Calculated properties

compound; space group; system; functional; remark; result
SrAsH; P21/m; -; rSCAN; -; average volume per atom 22 Å^3/atom
MgYAu2Cd2; P-3m1; biaxial ε∥ = +1%, (0001) plane; r2SCAN; -; lattice strain Δd/d0 of the (0001) planes -0.810 %
Ag2HgSnS2Se2; Fmm2; +2.4% biaxial strain in the (001) plane; HSE06; -; calculated energy gap 0.6 eV
Hf2TiCoV4Ge4; Amm2; -; LDA; doubtful: it includes the strain energy of another functional's geometry; ΔHf -0.4 eV/atom
CsKO2Cl; Cm; -; HSE06; -; average volume per atom 28 Å^3/atom
RhCu2Ga; P4/mmm; +1% uniaxial strain parallel to [110]; HSE06; -; calculated energy gap 0.0 eV
FrNbN2; Fd-3m; -; PBEsol; without LO-TO splitting; maximum zone-center phonon frequency (no LO-TO splitting) 1062 cm⁻¹
Sr6SnO8; Fm-3m; -; r2SCAN; without LO-TO splitting; maximum zone-center phonon frequency (no LO-TO splitting) 505 cm⁻¹